| Formula | Symmetry | Case | Theory | Remark | Defect formation energy [eV] |
|---|---|---|---|---|---|
| BaPt₄In | F4̄3m | neutral indium-on-platinum antisite defect, 24-atom cell, from the pure elements | MACE-MPA-0 (machine-learned potential) | - | 0.04 |
| Ti₄WAl₂C₃ | R3m | neutral tungsten monovacancy, 40-atom cell, from the pure elements | r2SCAN+SOC | doubtful: it includes the strain energy of another functional's geometry | 2.65 |
| In₂PBi | I4̄2d | neutral phosphorus monovacancy, 32-atom cell, from the pure elements | GGA-PBEsol | doubtful | 1.79 |
| Cu₁₄ZnIn | P4/mmm | neutral copper monovacancy (site 5 of 5), 32-atom cell, from the pure elements | r2SCAN-L | doubtful: it includes the strain energy of another functional's geometry | 0.74 |
| BaHf₄S₈ | R3̄m | neutral sulfur monovacancy (site 2 of 2), 26-atom cell, from the pure elements | MACE-MPA-0 (machine-learned potential) | - | 4.06 |
| La3LuO6 | Pm | neutral La vacancy (site 2 of 3), 30-atom cell, from the pure elements | GGA-PBEsol | - | 11.99 |
| TaPt₂SSe₅ | P3m1 | neutral selenium monovacancy (site 5 of 5), 36-atom cell, from the pure elements | rev-vdW-DF2 | doubtful: it includes the strain energy of another functional's geometry | 1.66 |
| In₂B₂As₃Sb | Cm | neutral indium-on-antimony antisite defect, 48-atom cell, from the pure elements | r²SCAN | - | -0.54 |